When AlN(10-10) + 8.6 Cl/nm² (adsorbed on the bare surface) (0.93 nm² supercell) is calculated with r2SCAN+rVV10 (remark: a rebuilt layer, which a real surface needn't reach), the valence band maximum of the slab's upper half relative to vacuum is -7.65 eV and the LUMO energy of the top half of the slab with respect to the vacuum level is -3.38 eV.
When Ge(111):Cl (1 ML Cl on the top Ge atoms) after adsorption of 14.4 O per nm² (1.25 nm² supercell) is calculated with r2SCAN+rVV10 (remark: a rebuilt layer, which a real surface needn't reach; this method missed its lab check on level shifts), the valence band maximum of the slab's upper half relative to vacuum is -6.37 eV and the LUMO energy of the top half of the slab with respect to the vacuum level is -4.94 eV.
We ran r2SCAN+rVV10 on initially bare Si(111), with adatoms and rest atoms (2×2), after adsorbing 2.6 F per nm² (1.53 nm² cell) (remark: a rebuilt layer, which a real surface needn't reach; this method missed its lab check on level shifts) and found that its valence band maximum of the slab's upper half relative to vacuum is -5.16 eV and its LUMO energy of the top half of the slab with respect to the vacuum level is -4.55 eV.
When initially bare amorphous Al2O3, after replacing 5.4 O per nm² by 2 F each (1.11 nm² cell) is calculated with r2SCAN+rVV10 (remark: a rebuilt layer, which a real surface needn't reach; one patch of a glass that a learned potential made; the slab may be too thin), the valence band maximum of the slab's upper half relative to vacuum is -9.06 eV and the LUMO energy of the top half of the slab with respect to the vacuum level is -3.46 eV.
We ran HSE06//r2SCAN+rVV10 on α-quartz SiO2(0001) with 9.7 F per nm², after adsorbing 5.6 HF per nm² (1.44 nm² cell) (remark: a rebuilt layer, which a real surface needn't reach) and found that its valence band maximum of the slab's upper half relative to vacuum is -10.33 eV and its LUMO energy of the top half of the slab with respect to the vacuum level is -2.17 eV.
When pristine rutile TiO2(110) after substitution of 2 Br for each of 5.2 O/nm² (1.15 nm² supercell) is calculated with r2SCAN+rVV10 (remark: a rebuilt layer, which a real surface needn't reach; sensitive to the slab's thickness), the valence band maximum of the slab's upper half relative to vacuum is -7.50 eV and the LUMO energy of the top half of the slab with respect to the vacuum level is -5.95 eV.
When initially bare rutile SnO2(110), after adsorbing 0.8 HF per nm² (1.29 nm² cell) is calculated with r2SCAN+rVV10 (remark: sensitive to the slab's thickness), the valence band maximum of the slab's upper half relative to vacuum is -7.89 eV and the LUMO energy of the top half of the slab with respect to the vacuum level is -6.41 eV.
When In0.5Ga0.5As(110) + 1.4 Cl/nm² (adsorbed on the bare surface) (1.46 nm² supercell) is calculated with HSE06//r2SCAN+rVV10 (remark: a rebuilt layer, which a real surface needn't reach; r2SCAN+rVV10 missed its lab check on level shifts; the alloy is an ordered stand-in), the valence band maximum of the slab's upper half relative to vacuum is -5.64 eV and the LUMO energy of the top half of the slab with respect to the vacuum level is -4.14 eV.
We ran HSE06//r2SCAN+rVV10 on bare TiO2-terminated tetragonal SrTiO3(001) after adsorption of 2.5 HBr per nm² (1.21 nm² supercell) (remark: a rebuilt layer, which a real surface needn't reach) and found that its valence band maximum of the slab's upper half relative to vacuum is -7.74 eV and its LUMO energy of the top half of the slab with respect to the vacuum level is -4.46 eV.
We ran r2SCAN+rVV10 on H-terminated 4H-SiC(000-1) (one H per top C) with 3.1 H per nm² replaced by Cl (0.98 nm² supercell) (remark: on the hexagonally stacked one of this polytype's two terraces; this method missed its lab check on level shifts) and found that its valence band maximum of the slab's upper half relative to vacuum is -5.37 eV and its LUMO energy of the top half of the slab with respect to the vacuum level is -2.60 eV.